{"formula": "TeSe5", "sg": "P1, No. 1", "case": "neutral Se vacancy (VSe) (site 2 of 5), 30-atom cell", "xc": "DFT (PBEsol)", "average outward breathing displacement of the defect's nearest neighbours [Å]": 0.047, "maximum host-atom displacement [Å]": 0.416}